{"formula": "cobalt", "sg": "No. 225", "case": "carbon hopping between interstitial positions, FM state, at the energy maximum along the 3D migration path, C 6-fold coordinated to Co", "xc": "RPBE", "shortest carbon-cobalt distance [angstrom]": 1.72, "separation of the carbon atom from the closest ideal C-neighboring cobalt lattice site [angstrom]": 1.26, "C hop length [angstrom]": 2.51}
{"formula": "isolated neutral Cr–As atom pair", "case": "lowest state identified, spin-unrestricted SCF", "xc": "scalar-relativistic Hartree-Fock", "remark": "unlike r2SCAN's", "net number of unpaired electrons at 1 Å": 5, "net number of unpaired electrons at 1.1 Å": 5, "net number of unpaired electrons at 1.4 Å": 5, "net number of unpaired electrons at 1.5 Å": 5}
{"formula": "fluorinated (-111) surface of monoclinic HfO2 with 18.3 F atoms per nm²", "case": "reaction Hf* + F* + Sn(acac)2(g) → Hf(acac)* + SnF(acac)(g) at a top Hf atom (originally bonded to already come out onto the surface, 6.3 Å from its site, and has 6 F), for a reconstructed variant of the surface, lateral cell area 1.31 nm²", "xc": "rev-vdW-DF2//r2SCAN+rVV10", "remark": "not checked against measurements; the surface has many rebuilt forms, and lower ones may exist; the surface is metastable, as it has a lower form", "energy change on ligand uptake [eV]": -1.01}
{"formula": "amorphous SiO2 with 4.1 OH per nm²", "case": "reaction O-H* + MoOCl4 → O-MoOCl3* + HCl at a full inhibitor layer of acetic acid (bound by AcOH + OH* → C2H3O2* + H2O; 3.4 per nm²), 1.45 nm² cell, gas at 10 Pa", "xc": "transition-state theory on r2SCAN+rVV10", "remark": "not checked against measurements; an unconfirmed saddle; one patch of a glass that a learned potential made; the separated products may be too high; the slab has a lower form; with estimated vibrations", "lg(r_net / s⁻¹) per site, competing pathways excluded, T = 250 °C": -15.2, "lg(r_net / s⁻¹) per site, competing pathways excluded, T = 400 °C": -12.1, "lg(r_net / s⁻¹) per site, competing pathways excluded, T = 550 °C": -10.0}